Simulation summary

Crystal	Space group	Case	Method	Remark	Result
Na₂HgO₂	I4/mmm, #139	p-type conduction	HSE06+SOC	-	Seebeck coefficient α for a doping density of 1e+18/cm³ at 900 K 868 uV/K; Seebeck coefficient α for a doping density of 1e+19/cm³ at 900 K 669 uV/K; Seebeck coefficient α for a doping density of 1e+20/cm³ at 900 K 471 uV/K; Seebeck coefficient α for a doping density of 1e+21/cm³ at 900 K 274 uV/K
HfFeIrAl	F4̄3m, #216	n-type conduction	HSE06+SOC	-	Seebeck coefficient α for a doping density of 1e+18/cm³ at 900 K -810 uV/K; Seebeck coefficient α for a doping density of 1e+19/cm³ at 900 K -621 uV/K; Seebeck coefficient α for a doping density of 1e+20/cm³ at 900 K -424 uV/K; Seebeck coefficient α for a doping density of 1e+21/cm³ at 900 K -229 uV/K
Na2ThF6	P321	electrons	r2SCAN+SOC	The electrons are so heavy that they may hop rather than move in bands, which the calculation assumes	Seebeck coefficient α for a doping density of 1e+18/cm³ at 900 K -884 uV/K; Seebeck coefficient α for a doping density of 1e+19/cm³ at 900 K -686 uV/K; Seebeck coefficient α for a doping density of 1e+20/cm³ at 900 K -487 uV/K; Seebeck coefficient α for a doping density of 1e+21/cm³ at 900 K -288 uV/K
AgAlTe₂	I4̄2d, #122	n-type conduction	HSE06+SOC	-	Seebeck coefficient α for a doping density of 1e+18/cm³ at 900 K -408 uV/K; Seebeck coefficient α for a doping density of 1e+19/cm³ at 900 K -224 uV/K; Seebeck coefficient α for a doping density of 1e+20/cm³ at 900 K -127 uV/K
Sc2(SO4)3	R-3c	holes	HSE06+SOC	-	Seebeck coefficient α for a doping density of 1e+18/cm³ at 900 K 806 uV/K; Seebeck coefficient α for a doping density of 1e+19/cm³ at 900 K 607 uV/K; Seebeck coefficient α for a doping density of 1e+20/cm³ at 900 K 410 uV/K; Seebeck coefficient α for a doping density of 1e+21/cm³ at 900 K 219 uV/K
Ba₂ZnGe₂OS₆	P4̄2₁m, #113	n-type conduction	HSE06+SOC	-	Seebeck coefficient α for a doping density of 1e+18/cm³ at 900 K -493 uV/K; Seebeck coefficient α for a doping density of 1e+19/cm³ at 900 K -299 uV/K; Seebeck coefficient α for a doping density of 1e+20/cm³ at 900 K -139 uV/K
Sr₂CaPN	P4/mmm, #123	n-type conduction	HSE06+SOC	-	Seebeck coefficient α for a doping density of 1e+18/cm³ at 900 K -477 uV/K; Seebeck coefficient α for a doping density of 1e+19/cm³ at 900 K -286 uV/K; Seebeck coefficient α for a doping density of 1e+20/cm³ at 900 K -135 uV/K
Dion–Jacobson RbSr₂Nb₃O₁₀	-	n-type conduction	r2SCAN+SOC	-	Seebeck coefficient α for a doping density of 1e+18/cm³ at 900 K -530 uV/K; Seebeck coefficient α for a doping density of 1e+19/cm³ at 900 K -332 uV/K; Seebeck coefficient α for a doping density of 1e+20/cm³ at 900 K -139 uV/K